With GGA-PBEsol, we obtain for YAg₂In₄ in No. 123 an electrical resistivity at 300 K of 20.8 uOhm cm.
With r²SCAN, we obtain for TiPtCu₂ in No. 63 an electrical resistivity at 300 K of 65.3 uOhm cm.
With GGA-PBEsol, we obtain for Pd in R-3m an electrical resistivity at 300 K of 14.3 uOhm cm. Measurements on Pd (fcc, Fm-3m) find a resistivity of 10.8 μΩ cm (273 K).
Calculations on MgIrCuAl in No. 216 with r²SCAN yield an electrical resistivity at 300 K of 5.7 uOhm cm.
Calculations on CuNiIn₃ in No. 156 with GGA-PBEsol yield an electrical resistivity at 300 K of 6.9 uOhm cm.
With GGA-PBEsol, we obtain for SrCu₂SiAs in No. 107 an electrical resistivity at 300 K of 16.1 uOhm cm.
With r²SCAN, we obtain for Zr6Si2P in P-62m an electrical resistivity at 300 K of 29.6 uOhm cm.
Calculations on Y2HfIn3 in P4/mmm (on the lattice of Sc2HfIn3) with r²SCAN yield an electrical resistivity at 300 K of 22.3 uOhm cm.
With r²SCAN, we obtain for LaGe₂ in No. 166 an electrical resistivity at 300 K of 41.8 uOhm cm. Experimentally, LaGe2 (phase not stated) has a resistivity of 87 μΩ cm (298 K).
Calculations on ordered ScTe₀.₅Se₀.₅ in No. 166 with GGA-PBEsol yield an electrical resistivity at 300 K of 55.1 uOhm cm.
With GGA-PBEsol, we obtain for AlHfPd2 in P4/mmm (remark: doubtful) an electrical resistivity at 300 K of 17.4 uOhm cm.
With GGA-PBEsol, we obtain for SrZrCu₂Zn₂ in No. 164 (keeping the SrZrPt₂Zn₂ lattice) an electrical resistivity at 300 K of 33.4 uOhm cm.
Calculations on Hf2MoRu in P4/mmm with r²SCAN yield an electrical resistivity at 300 K of 11.4 uOhm cm.
With GGA-PBEsol, we obtain for TaPd₂Cu in No. 139 an electrical resistivity at 300 K of 29.2 uOhm cm.
Calculations on TaMo5 in P-3m1 with GGA-PBEsol yield an electrical resistivity at 300 K of 4.8 uOhm cm.
With GGA-PBEsol, we obtain for BaMgIn₃ in No. 107 an electrical resistivity at 300 K of 30.5 uOhm cm.
Calculations on Ba₂SrNa in No. 99 with r²SCAN (remark: doubtful) yield an electrical resistivity at 300 K of 62.5 uOhm cm.
With GGA-PBEsol, we obtain for Hf2WRu in P4/mmm an electrical resistivity at 300 K of 9.6 uOhm cm.
Calculations on Pt5Zn3 in R-3m with GGA-PBEsol yield an electrical resistivity at 300 K of 10.4 uOhm cm.
Calculations on Zn3Ag in Cmmm with r²SCAN yield an electrical resistivity at 300 K of 6.3 uOhm cm.
With GGA-PBEsol, we obtain for TaNiSi in No. 189 an electrical resistivity at 300 K of 122.0 uOhm cm.
With GGA-PBEsol, we obtain for Ti₂AgCu in No. 99 an electrical resistivity at 300 K of 18.0 uOhm cm.
With r²SCAN, we obtain for Ir₂PdGa₃ in No. 123 an electrical resistivity at 300 K of 15.7 uOhm cm.
With GGA-PBEsol, we obtain for Zr₄PtGa in No. 97 an electrical resistivity at 300 K of 95.0 uOhm cm.
Calculations on MoVRuC in No. 164 with GGA-PBEsol yield an electrical resistivity at 300 K of 37.0 uOhm cm.
With GGA-PBEsol, we obtain for CoPtAl₅ in No. 8 an electrical resistivity at 300 K of 16.3 uOhm cm.
Calculations on ZrPdSi2 in R-3m with GGA-PBEsol yield an electrical resistivity at 300 K of 23.7 uOhm cm.
Calculations on Ta3Pd in Cmmm with GGA-PBEsol yield an electrical resistivity at 300 K of 21.0 uOhm cm.
With GGA-PBEsol, we obtain for V₂Ta₃ in No. 166 (keeping the V₂Mo₃ lattice) an electrical resistivity at 300 K of 20.7 uOhm cm.
Calculations on TaW2Ga in P4/mmm (on the lattice of TaV2Ga) with r²SCAN yield an electrical resistivity at 300 K of 21.6 uOhm cm.
Calculations on SrYZn₂Ga₂ in No. 164 with r²SCAN yield an electrical resistivity at 300 K of 32.2 uOhm cm.
Calculations on InTi₂Mo in No. 123 with r²SCAN yield an electrical resistivity at 300 K of 37.2 uOhm cm.